First-principles data

We ran DFT-r2SCAN on CaPtGeSi (space group Cmcm) and found that its EFG tensor eigenvalue V_zz for Pt is -3.94 ×10²¹ V/m² and its EFG asymmetry parameter η at the Pt site is 0.18.
We ran DFT-r2SCAN on Ti6Rh7Ga16 (space group Fm-3m) and found that its first (lowest) plasmon energy is 17.10 eV.
We ran r2SCAN+rVV10 on PuNCl (space group R-3m) and found that its width of the fully spin-polarized energy window below the VBM is 0.71 eV and its fully spin-polarised energy range at the bottom of the conduction band is 1.08 eV.
When Co2RhIr2 (space group P-3m1) is calculated with DFT-r2SCAN, the EFG tensor eigenvalue V_zz for Rh is 0.22 ×10²¹ V/m².
When Ir-193 Moessbauer spectrometry of LaIrSiH (space group P4/nmm) is calculated with DFT-r2SCAN, the quadrupolar splitting for Ir is 0.35 mm/s, the EFG tensor eigenvalue V_zz for Ir is 2.24 ×10²¹ V/m² and the EFG asymmetry parameter η at the Ir site is 0.00.
We ran r2SCAN with HSE06 band edges on barium-site lanthanum (La_Ba) in Na2Ba2UO2S4 (space group P-1) (at the chemical potential limit most favorable to the defect) (remark: further charges may be stable) and found that its energy of formation for net charge +1 with the electron chemical potential at the VBM is -1.11 eV and its energy of formation for net charge 0 with the electron chemical potential at the VBM is 0.66 eV.
We ran DFT-r2SCAN on Ir-193 Moessbauer spectrometry of TaIr2Zn (space group Pmmm) and found that its quadrupolar splitting for Ir is 2.73 mm/s, its EFG tensor eigenvalue V_zz for Ir is 17.7 ×10²¹ V/m² and its EFG asymmetry parameter η at the Ir site is 0.01.
When electrons in 21H-SiC (space group P3m1) is calculated with HSE06 + SOC, the Seebeck coefficient α for a doping density of 1e+18/cm³ at 300 K is -434 uV/K, the Seebeck coefficient α for a doping density of 1e+19/cm³ at 300 K is -236 uV/K and the Seebeck coefficient α for a doping density of 1e+20/cm³ at 300 K is -58 uV/K.
We ran DFT-r2SCAN on IrZr on amorphous SiO2 (remark: a learned potential made the glass) and found that its work of separation W_sep without relaxation is 1.849 J m⁻².
When SiO2 (101) (I-42d) on a SnNb2O6 (001) substrate is calculated with r2SCAN+rVV10, the separation work is 1.54 J m⁻² and the interfacial dipole shift is -0.15 eV.
We ran r2SCAN+rVV10 shifted to the HSE06 gap on C15H10BrFO (space group P-1) and found that its computed optical absorption onset relative to E_g is 0.18 eV.
When CdO (space group P6_3mc) is calculated with HSE06 + SOC, the Seebeck tensor component S_aa at 600 K without doping is -699 uV/K, the Seebeck tensor component S_aa at 900 K without doping is -458 uV/K, the c-axis Seebeck coefficient α_c (undoped, T = 600 K) is -746 uV/K and the c-axis Seebeck coefficient α_c (undoped, T = 900 K) is -498 uV/K.
We ran r2SCAN + SOC on MnPtGa (space group P-62m) and found that its manganese orbital moment m_orb for S ∥ c is 0.027 μ_B, its gallium orbital moment m_orb for S ∥ c is -0.007 μ_B, its orbital magnetic moment of manganese with spins along the a axis is 0.019 μ_B and its orbital magnetic moment of gallium with spins along the a axis is -0.007 μ_B.
When amorphous Te83As17 is calculated with DFT-r2SCAN, the dielectric constant κ (static) is 25.911.
When La2Mn2Si2C (space group C2/m) is calculated with DFT-r2SCAN (remark: With all its spins parallel, the crystal lies 143 meV per spin above this order in r2SCAN, which is far more than in the model. So its spins don't follow the model, and none of these values can be relied on), the T_CW is 298 K.
When conduction-band electrons in B4 ZnO is calculated with PBEsol on HSE06 bands, the drift mobility along the a axis at 300 K is 360 cm²/Vs and the drift mobility along the c axis at 300 K is 330 cm²/Vs.